Formula & Space group & Case & Functional & Remark & Result \\
\hline
LiTlTiF6 & P312 & - & PBEsol & - & calculated minimum direct energy gap 3.429 eV \\
NbRu5CoAl5 & I-4m2 & at 9 GPa & PBEsol & - & average volume per atom 12.8 A^3/atom \\
rhombohedral Gd$_2$Rh$_3$Al & R$\bar{3}$m & external pressure of 2.5 GPa & HSE06 & - & near-Fermi-level density of states (DOS, window half-width ≈ 0.2 eV) 0.304 states/eV per atom; spin polarisation near the Fermi level 18.54 %; max. atomic spin moment m$_s$ 7.117 μB \\
rhombohedral InSbS$_2$ & R3m & (0001) plane strained biaxially by +1.5%, remaining dimensions unchanged & LDA & doubtful & electron effective mass 0.28 mₑ \\
Mg6SnSiNF & F-43m & - & HSE06 & - & average volume per atom 16.4 A^3/atom \\
monoclinic KTiSe$_2$ & C2/c & cell parameters taken from RbTiSe$_2$ & r²SCAN & - & avg. NN distance r$_{NN}$ 2.753 Å; mean bond length between the K site and its 8 nearest neighbours 3.717 Å \\
tetragonal ZrTa$_2$Al$_4$ & I4/mmm & - & rSCAN & - & average volume per atom 17.4 A^3/atom \\
orthorhombic MgCdHgTe$_3$ & C222$_1$ & - & PBEsol & - & formation energy -0.44 eV per atom \\
tetragonal PbBiSe$_2$F & P4/nmm & - & SevenNet-l3i5 (machine-learned potential) & - & second-order elastic constant C$_{44}$ 8.28 GPa; Poisson's ratio (Voigt–Reuss–Hill average) 0.346; polycrystalline longitudinal sound velocity 2.922 km/s; speed of sound (shear waves, polycrystal) 1.417 km/s; elastic-constant Debye temperature T$_D$ 160.3 K \\
orthorhombic Pd$_3$Cu$_3$Sn$_2$ & Pmmm & cell parameters taken from Ni$_3$Cu$_3$Sn$_2$ & r²SCAN & - & K$_0$ 284 GPa \\
trigonal CsRbPtC$_2$ & P3m1 & - & PBEsol & - & VRH shear modulus G 16.33 GPa; Young's modulus (Voigt–Reuss–Hill average) 42.97 GPa; second-order elastic constant C$_{11}$ 35.99 GPa; second-order elastic constant C$_{12}$ 19.08 GPa; second-order elastic constant C$_{13}$ 10.64 GPa \\
HgCd3S3Te & R3m & - & Stillinger-Weber (force field) & - & K$_0$ 56 GPa \\
W2O5 & C2/c & -1% biaxial strain in the (001) plane & PET-MAD-S 1.6 (machine-learned potential) & - & average volume per atom 11.6 A^3/atom \\
orthorhombic CdHg$_3$MgSe$_5$ & Imm2 & - & B3LYP & - & calculated minimum direct energy gap 0.928 eV; 50th-percentile optical transition energy 4.822 eV \\
monoclinic As$_4$Te$_3$S$_3$ & Cm & -1.2% isotropic strain within the (001) plane & r2SCAN+D3(BJ) & - & electron effective mass 0.26 mₑ \\
trigonal Hf$_3$Zr$_2$TaN$_6$ & P3m1 & - & PET-OMAD-S (machine-learned potential) & - & average volume per atom 11.3 A^3/atom \\